When an O atom (bonded to 3 In; 3.56 Å from the defect) at an O vacancy (charge +2; the missing O was bonded to 1 In and 2 Ga; nearest metals Ga at 2.1 Å, Ga at 2.2 Å, In at 2.8 Å, In at 3.4 Å and In at 3.5 Å) in amorphous In-Ga-Zn-O (In:Ga:Zn = 3:1:1) is calculated with r2SCAN meta-GGA (remark: such values missed their lab check; a learned potential made the glass), the quadrupole coupling C_Q of ¹⁷O is 4.17 MHz and the field-gradient asymmetry η is 0.46.